Compound; Space group; System; Theory; Remark; Result
RbNbO3; P4mm; Hf_Nb, in the growth that favours it most; r2SCAN with HSE06 band edges; further charges may be stable; E_form at the VBM (q = -1) 2.08 eV
Cd2BeO3; Cmc21; Cd_i, in the growth that favours it most; r2SCAN with HSE06 band edges; further charges may be stable; "E_form at the VBM (q = +2) -0.98 eV; E_form at the VBM (q = +1) 1.05 eV"